Computed values

Compound, Symmetry, experiment, Functional, Result
Li4CaSn4Te7, P21/m, -, r2SCAN, optical permittivity ε_opt 14.10
Tl2HgBr4, Pbam, -, r2SCAN, optical permittivity ε_opt 4.76
LiSr3SbO6, R-3c, -, r2SCAN, optical permittivity ε_opt 3.41; lowest zone-centre optical mode frequency 101 1/cm; highest zone-centre vibrational frequency including the LO shift 678 1/cm
cubic perovskite RbNbO3, -, -, HSE06, optical permittivity ε_opt 5.44; lowest zone-centre optical mode frequency -307 1/cm; highest zone-centre vibrational frequency including the LO shift 738 1/cm
LiI, P63mc, "LiI (Fm-3m): electronic permittivity 3.82 (square of refractive index, labelled sodium D line)", r2SCAN, optical permittivity ε_opt 3.07
TlAgTe, F-43m, -, r2SCAN, optical permittivity ε_opt 19.02; lowest zone-centre optical mode frequency 61 1/cm; highest zone-centre vibrational frequency including the LO shift 94 1/cm; average Tl BEC 2.36 e; maximum refractive index n over all polarization directions 4.36
MgCd(SeCN)4, P-1, -, r2SCAN, optical permittivity ε_opt 3.62; lowest zone-centre optical mode frequency 37 1/cm; highest zone-centre vibrational frequency including the LO shift 2199 1/cm
CsTl(IO3)2, R3m, -, r2SCAN, optical permittivity ε_opt 3.69; lowest zone-centre optical mode frequency 27 1/cm; highest zone-centre vibrational frequency including the LO shift 799 1/cm
CaLuReO6, P2, -, r2SCAN, optical permittivity ε_opt 3.36; lowest zone-centre optical mode frequency 20 1/cm; highest zone-centre vibrational frequency including the LO shift 1014 1/cm
Suzuki-type Li6MgBr8, -, -, r2SCAN, optical permittivity ε_opt 3.18; lowest zone-centre optical mode frequency 68 1/cm; highest zone-centre vibrational frequency including the LO shift 356 1/cm
BaSnGe3O9, P-6c2, -, r2SCAN, optical permittivity ε_opt 3.03; lowest zone-centre optical mode frequency 54 1/cm; highest zone-centre vibrational frequency including the LO shift 916 1/cm; average frequency ω_avg of the polar lattice vibrations 98 1/cm
RuAsP, P21/c, -, r2SCAN, optical permittivity ε_opt 18.58